trigonal LaCuS2 (P3m1), (11-20) facet, 10.1 Å film by DFT (PBEsol) → E_surf 0.55 J m-2
TaPtAl (F-43m), (110) surface, 10.6 Å film by WC (remark: doubtful: it includes the strain energy of another functional's geometry) → E_surf 2.71 J m-2
orthorhombic CsO4I (Pnma), (001) surface, 7.2 Å film by r2SCAN meta-GGA → E_surf 0.12 J m-2
monoclinic Hf2Nb3TiC6 (C2/m), (1 0 0) facet, 9.5 Å film by rev-vdW-DF2 (remark: doubtful: it includes the strain energy of another functional's geometry) → E_surf 3.77 J m-2
tetragonal ordered In0.4Ga0.6P (I-4m2), (1 0 0) facet, 4.0 Å film by DFT (PBEsol) → E_surf 0.64 J m-2
tetragonal Ti2Mo2Ru (I4/mmm), (1 1 0) facet, 4.4 Å film by rMS-RPBEl (remark: doubtful: it includes the strain energy of another functional's geometry) → E_surf 2.63 J m-2
tetragonal NbW5Mo4 (P4/mmm), (1 1 0) facet, 8.9 Å film by HSE06 hybrid DFT (remark: doubtful: it includes the strain energy of another functional's geometry) → E_surf 3.46 J m-2
monoclinic Ca2Zr3O8 (C2/m), (1 0 0) facet, 5.2 Å film by rigid-ion Morse (force field) → E_surf 0.70 J m-2
trigonal MgCd3S3Se (P3m1), (11-20) facet, 4.1 Å film by DFT (PBEsol) → E_surf 0.36 J m-2
ScPt2Si2 (P4/nmm), (100) surface, 9.7 Å film by HSE06 hybrid DFT (remark: doubtful: it includes the strain energy of another functional's geometry) → E_surf 1.68 J m-2
trigonal LaGa2Ge2 (P-3m1), (11-20) facet, 4.4 Å film by PET-OMat-S (machine-learned potential) → E_surf 0.69 J m-2
tetragonal Ti2TaSb (P4/mmm), (1 1 0) facet, 9.7 Å film by DFT (PBEsol) → E_surf 1.61 J m-2
WRu2Zn (Fm-3m), (110) surface, 6.4 Å film by PET-OMat-S (machine-learned potential) → E_surf 2.44 J m-2
monoclinic Pb4SnS5 (C2/m), (0 1 0) facet, 8.3 Å film by DFT (PBEsol) → E_surf 0.33 J m-2
orthorhombic IrAl3 (Cmcm), (0 0 1) facet, 12.7 Å film by MS-B86bl (remark: doubtful: it includes the strain energy of another functional's geometry) → E_surf 1.94 J m-2
rhombohedral TaNi3 (R-3m), (0001) facet, 12.8 Å film by HSE06 hybrid DFT (remark: doubtful: it includes the strain energy of another functional's geometry) → E_surf 2.36 J m-2
orthorhombic InGa2N2As (Imm2), (1 0 0) facet, 5.2 Å film by HSE06 hybrid DFT (remark: doubtful: it includes the strain energy of another functional's geometry) → E_surf 0.84 J m-2
orthorhombic SrCaZnAs2 (Cmc2_1), (1 1 0) facet, 8.2 Å film by PET-MAD-S 1.6 (machine-learned potential) → E_surf 1.00 J m-2
orthorhombic VNbO4 (Pbcn), (0 1 0) facet, 11.5 Å film by r2SCAN meta-GGA → E_surf 1.42 J m-2
tetragonal SrTiN2 (P4/nmm), (1 0 0) facet, 17.3 Å film by SevenNet-0 (machine-learned potential) → E_surf 0.95 J m-2
rhombohedral NbMo6 (R-3), (10-10) facet, 3.4 Å film by HSE12s (remark: doubtful: it includes the strain energy of another functional's geometry) → E_surf 3.37 J m-2
V3Mo2 (R-3m), (11-20) surface, 8.5 Å film by DFT (PBEsol) → E_surf 2.95 J m-2
tetragonal Na2CdSiSe4 (I-4), (1 0 0) facet, 16.7 Å film by DFT (PBEsol) → E_surf 0.24 J m-2
orthorhombic Cu2GeSSe2 (Cmc2_1), (1 0 0) facet, 5.8 Å film by BLYP (remark: doubtful: it includes the strain energy of another functional's geometry) → E_surf 0.10 J m-2